First-principles data

ZrTiO4 (Pmmm) (+1% uniaxial strain along [001]) was studied in DFT-r2SCAN, where its lattice constant a equals 3.115 Å, its lattice constant b equals 6.695 Å, its lattice constant c equals 6.796 Å, its density equals 4.759 g/cm³, its mean distance to the nearest neighbour equals 2.012 Å and its shortest distance from Zr to its first shell of neighbours equals 2.052 Å. When unstrained ZrTiO4 (orthorhombic, Pbcn) is measured, the density is 5.06 g/cm³.